formula; case; functional; remark; bond length O-C [Å]; bond length O-Ti (to the surface) [Å]; height above the adsorbate-free surface's top heavy atom [Å]
clean TiN(100); "O atom (in C6H5CoO; bonded to C, and to Ti of the surface) of the adsorbed product of the step CoCp(CO)2 → Co(C5H5)(CO)* + CO*, coverage 0.86 per nm²"; r²SCAN+rVV10; the product may have lower forms; 1.21; 2.19; 2.1